DFT results

Crystal	Case	Method	Remark	¹⁷O quadrupolar coupling constant C_Q [MHz]
InGaZnO4 (amorphous, quench rate = 270 K/ps)	O atom (bonded to 3 In; 2.92 Å from the defect) at an O vacancy (charge +2; the missing O was bonded to 3 In; nearest metals In at 2.3 Å, In at 2.5 Å, In at 2.7 Å, In at 3.2 Å and Ga at 3.5 Å)	LAK on r2SCAN geometries	such values missed their lab check; a learned potential made the glass	4.51